Calculated properties

We ran PET-MAD-S 1.6 (machine-learned potential) on InSe (indium monoselenide) (space group Pnnm) (remark: doubtful: it relaxed to a cell whose proportions differ from the given one's by over 8%) and found that its atomic volume is 28 Å³ per atom.

We ran PET-OMAD-S (machine-learned potential) on the (110) surface of rutile ZnF2 (space group P42/mnm) (13.6 Å film) and found that its E_surf is 0.5 J/m^2.

When Cd2PCl(11-20) surface (space group P3m1) (slab thickness = 8.6 Å) is calculated with PBE+D3(BJ) (remark: doubtful: it includes the strain energy of another functional's geometry), the E_surf is 0.3 J/m^2.

When As substituting for Sn in GeSiCSn (space group R3m) (1 in 7) is calculated with PBEsol, the DOS near E_F (about ±0.4 eV) is 0.153 states/eV per atom.

We ran PBEsol on HfZrCu(100) surface (space group I4mm) (slab thickness = 6.3 Å) and found that its avg. NN distance r_NN is 2.734 angstrom, its vertical distance between the film's topmost and bottommost nuclei is 4.583 angstrom and its smallest interatomic separation is 2.654 angstrom.

When a free-standing 2D crystal of Al5GaTe2Se4 is calculated with PBEsol (remark: doubtful), the ionisation energy is 5.7 eV.

We ran SevenNet-l3i5 (machine-learned potential) on manganese on the nickel site (Mn_Ni) (site 2 of 2) in CoNi3Si8 (space group P4/mmm) (substitution level 1/12) and found that its ΔE_sub is -0.7 eV.

When Cs2Y2Cd2TeSe5 (space group Amm2) is calculated with PBE, the ΔE_f is -1.3 eV per atom.

When a sheet of PtS2 (space group P-3m1) (2 layers) is calculated with PBE, the electron affinity χ is 4.5 eV.

We ran PBE+D3(BJ) on neutral antisite sulfur on the selenium sublattice (S_Se) (site 2 of 3) in Mo3WS5Se3 (space group P3m1) (36-atom supercell, referenced to the pure elements) and found that its defect formation enthalpy ΔH_f is -0.5 eV.

We ran HSE06@PBE on SnSi3(100) surface (space group Pmn21) (8.1 Å layer with hydrogen surface passivation) and found that its calculated direct band gap is 1.739 eV.

When a free-standing 2D crystal of tetragonal iron(II) sulfide (1L nanosheet) is calculated with LDA, the DOS near E_F (about ±0.2 eV) is 0.545 states/eV per atom.

We ran WC on HfTi2VO8 (space group Cm) (remark: doubtful: it includes the strain energy of another functional's geometry) and found that its alloy formation enthalpy from the Cm parent compounds Ti3VO8 and Hf3VO8 is 18.88 meV per atom.

When the (010) face of InSb (indium antimonide) (space group Pmmn) (slab thickness = 9.0 Å) is calculated with PBE (remark: doubtful), the DOS near E_F (about ±0.2 eV) is 0.439 states/eV per atom.

We ran PBEsol on InGaAl2N4 (space group Pm) and found that its a is 5.240 angstrom, its lattice constant b is 3.220 angstrom, its cell length c is 5.607 angstrom, its density ρ is 5.170 g/cm3, its avg. NN distance r_NN is 1.923 angstrom and its average distance between Ga and its 4 nearest neighbours is 1.985 angstrom.

We ran rVV10 on GeBi2Te4 (space group R3m) and found that its bulk elastic modulus is 34 GPa.

We ran PBEsol on a neutral missing nitrogen atom (V_N) (site 2 of 2) in Hf4CN2 (space group Cmme) (28-atom supercell, referenced to the pure elements) and found that its defect formation enthalpy ΔH_f is 3.4 eV.

We ran PBE+D2 on a free-standing 2D crystal of SbVC2 (space group R3m) (1L nanosheet) (remark: doubtful) and found that its electron affinity χ is 5.3 eV.

We ran PBE on Ag2As2S3Te3 (space group Cm) and found that its atomic volume is 27 Å³ per atom.

We ran PBE on a free-standing 2D crystal of BP (boron phosphide) (space group P63/mmc) (4-layer) (remark: doubtful: the gap is so narrow that the bands may be inverted) and found that its hole eff. mass (directional harmonic avg.) is 0.167 mₑ.

When tellurium on the selenium site (Te_Se) (next to 2 Nb and 1 W) in NbWS3Se (space group P1) (substitution level 1/4) is calculated with rVV10, the ΔE_sub is 0.9 eV.

When CdO (Fm-3m) is measured, the mean surface energy is 0.5 J/m² (rough surface enthalpy from heat of dissolution of powder, heat of solution calorimetry). When the (001) face of CdO (cadmium oxide) (space group Fm-3m) (slab thickness = 14.1 Å) is calculated with r2SCAN+rVV10, the E_surf is 1.0 J/m^2.

We ran MACE-MPA-0 (machine-learned potential) on Mg2SO (space group P4/mmm) and found that its atomic volume is 14 Å³ per atom.

We ran PBE on NiCu5(010) surface (space group C2/m) (slab thickness = 3.6 Å) and found that its WF is 4.8 eV.